Calculated properties

Formula; Symmetry; Method; Result
Zr3GeN; Cmcm; r²SCAN; "density 7.09 g/cm³; energy above competing phases -38 meV/atom; cohesive energy 6.45 eV/atom; states at Fermi level 0.44 per eV per atom"
ScIn3S6; R-3; HSE; calculated band gap 2.18 eV